Crystal	Space group	Case	Functional	Remark	Result
Al3Ir	P63/mmc	free-standing 1.94 nm thick (10-10) film, 16 atomic layers, both faces Al-terminated	PBEsol on rescaled r2SCAN geometries	not checked against measurements; partly reconstructed from the ideal cut	per-atom excess energy E_exc vs. bulk (0 K, extra atoms vs. Al metal) 0.145 eV atom⁻¹; excess energy normalised by nominal surface area (T = 0 K, extra atoms referred to aluminum metal) 1.48 J/m²
the reaction Mo(cyclo[CCHCHCHCHCH])(C6H6)* → Mo(C6H6)* + cyclo[CCHCHCHCHCH]* on Mo(110)	-	-	harmonic transition-state theory on RPBE//rev-vdW-DF2	an adsorbate's ring lies on the surface, and has nearly left its metal; the saddle has no imaginary mode on a rigid slab	log10(k_f/s⁻¹) at 200 °C 3.9; log10(k_f/s⁻¹) at 300 °C 5.5; log10(k_f/s⁻¹) at 400 °C 6.7; log10 of the site-normalized backward rate constant in s⁻¹ at unit coverages, 300 °C 8.3
CH₃(ad) → CH₂(ad) + H(ad) on RhAl(110) (Al/Rh-terminated) with CH₃ precoverage 7.9 nm⁻²	-	1.01 nm² cell	harmonic transition-state theory on rev-vdW-DF2	this method missed its lab check on clean surfaces' barriers	log10(k_f/s⁻¹) at 200 °C 5.2; log10(k_f/s⁻¹) at 300 °C 6.6; log10(k_f/s⁻¹) at 400 °C 7.5; log10 of the site-normalized backward rate constant in s⁻¹ at unit coverages, 300 °C 7.7
4H-SiC	P6₃mc	Al_{Si}-O_{C} associate, 4H polytype, charge 0, spin 1/2, on the hexagonal site of C and the quasi-cubic site of Si, about C1 symmetry, nucleus: O with 2 Si at 1.77 to 1.78 Å and 1 Al at 1.94 Å, part of the defect, 2.58 Å from the atom with the most spin	PBEsol on HSE06 geometries	-	isotropic hyperfine parameter a for ¹⁷O -162 MHz; ¹⁷O anisotropic HFCC A_aniso (A∥ = A_iso + 2A_aniso) -7.58 MHz; C_Q(¹⁷O) 4.23 MHz; Voronoi spin population of the atom 0.095 electrons
gas-phase ion-pair formation e⁻ + Co(vtms)(CO)(NO) → Co(CO)(NO)⁻ + SiMe3(vinyl)⁺ + e⁻	-	vtms: vinyltrimethylsilane	r2SCAN-D4//ωB97X-D3(BJ)	not checked against measurements	thermodynamic threshold (T = 0 K) 9.20 eV
diamond-cubic Ge	Fd-3m	Ta on Ge's site, charge +1, Ta relaxed off the site, like an interstitial beside a vacancy	r²SCAN	-	on-site force constant of Ta along the softest direction 11.2 eV/Å²; intermediate principal on-site spring constant k_mid of tantalum 13.7 eV/Å²; on-site force constant of Ta along the stiffest direction 15.6 eV/Å²
an In vacancy near the interface of HfO2 on In-terminated InAs(001)	-	6.7 Å into the InAs from interface 2, the lower cation-terminated (001) face of InAs against HfO2, at a site bonded to 4 As	HSE06	one site in one model; one charge is only metastable; the defect moves or rebonds away from this site; this method missed its lab check; includes rebonding	1D configuration coordinate offset ΔQ, charge states +1/-3 25.7 amu^½ Å
intermediate in the aqueous oxidation of the Si-H bond of SiH(GeH3)2-H (a cluster model of SiGe) by H2O2 with HF	-	3 further explicit waters, etchant at 1 mol/L, its parts already together, multistep oxidation; at this point: adduct	B3LYP-D4/C-PCM	-	Si–H(leaving group) distance 1.494 Å; new-bond length d(Si–O) 2.000 Å; entering group–reaction centre–leaving group bond angle 78 °